ordered Cs<sub>0.75</sub>K<sub>0.25</sub>H (Cmmm, No. 65) was studied in PET-OMat-S (machine-learned potential), where its Hill-averaged shear modulus G<sub>H</sub> equals 7.43 GPa, its polycrystalline Young's modulus (Hill) equals 17.50 GPa, its highest Γ-point phonon frequency of the simulation cell equals 722.7 cm⁻¹, its Poisson's ratio from the Hill-averaged bulk and shear moduli equals 0.178, its aggregate compressional wave velocity V<sub>P</sub> equals 2.523 km/s and its transverse elastic wave velocity in the polycrystal equals 1.579 km/s.
ordered In<sub>0.25</sub>Ga<sub>0.75</sub>Sb (Pm, No. 6) was studied in MACE-MPA-0+D3(BJ) (machine-learned potential), where its Hill-averaged shear modulus G<sub>H</sub> equals 24.18 GPa, its polycrystalline Young's modulus (Hill) equals 62.80 GPa, its Poisson's ratio from the Hill-averaged bulk and shear moduli equals 0.299, its Vickers hardness H<sub>V</sub> from an empirical formula equals 3.651 GPa, its aggregate compressional wave velocity V<sub>P</sub> equals 3.879 km/s and its transverse elastic wave velocity in the polycrystal equals 2.079 km/s.
Li2TeI6 (P-31m) was studied in MACE-MPA-0+D3(BJ) (machine-learned potential), where its Hill-averaged shear modulus G<sub>H</sub> equals 7.35 GPa, its polycrystalline Young's modulus (Hill) equals 18.74 GPa, its single-crystal elastic constant C11 equals 34.19 GPa, its single-crystal elastic constant C12 equals 10.25 GPa, its single-crystal elastic constant C13 equals 5.70 GPa and its single-crystal elastic constant C33 equals 19.40 GPa.
HfIrPtAu (Pmmm, No. 47) was studied in PET-OMat-S (machine-learned potential), where its Hill-averaged shear modulus G<sub>H</sub> equals 91.76 GPa, its polycrystalline Young's modulus (Hill) equals 241.0 GPa, its Poisson's ratio from the Hill-averaged bulk and shear moduli equals 0.313, its aggregate compressional wave velocity V<sub>P</sub> equals 4.210 km/s, its transverse elastic wave velocity in the polycrystal equals 2.194 km/s and its θ<sub>D</sub>^el equals 286.5 K.
V<sub>7</sub>Pt (Im-3m, No. 229) was studied in MACE-MPA-0 (machine-learned potential), where its Hill-averaged shear modulus G<sub>H</sub> equals 61.37 GPa, its polycrystalline Young's modulus (Hill) equals 167.8 GPa, its single-crystal elastic constant C11 equals 294.8 GPa, its single-crystal elastic constant C12 equals 167.1 GPa, its single-crystal elastic constant C44 equals 59.80 GPa and its Poisson's ratio from the Hill-averaged bulk and shear moduli equals 0.367.
Na2In2SeTe3 (C2) was studied in PET-OMat-S (machine-learned potential), where its Hill-averaged shear modulus G<sub>H</sub> equals 7.07 GPa, its polycrystalline Young's modulus (Hill) equals 19.10 GPa, its Poisson's ratio from the Hill-averaged bulk and shear moduli equals 0.351, its aggregate compressional wave velocity V<sub>P</sub> equals 2.747 km/s, its transverse elastic wave velocity in the polycrystal equals 1.317 km/s and its θ<sub>D</sub>^el equals 131.7 K.
Within SevenNet-0 (machine-learned potential), Hf2Zr2O (P4/mmm) is found to have a Hill-averaged shear modulus G<sub>H</sub> of 56.48 GPa, a polycrystalline Young's modulus (Hill) of 151.1 GPa, a single-crystal elastic constant C11 of 214.0 GPa, a single-crystal elastic constant C12 of 119.8 GPa, a single-crystal elastic constant C13 of 118.9 GPa and a single-crystal elastic constant C33 of 261.4 GPa.
Mg<sub>2</sub>Hg<sub>4</sub>Se<sub>5</sub>S (Cm, No. 8) was studied in GGA-PBEsol (remark: doubtful: it relaxed to a cell whose proportions differ from the given one's by over 8%), where its Hill-averaged shear modulus G<sub>H</sub> equals 14.50 GPa, its polycrystalline Young's modulus (Hill) equals 39.72 GPa, its highest Γ-point phonon frequency of the simulation cell equals 329.0 cm⁻¹, its E<sub>mix</sub> (ref. MgHg<sub>2</sub>S<sub>3</sub> and MgHg<sub>2</sub>Se<sub>3</sub>, both Imm2) equals -3.409 meV/atom, its Poisson's ratio from the Hill-averaged bulk and shear moduli equals 0.369 and its aggregate compressional wave velocity V<sub>P</sub> equals 3.285 km/s.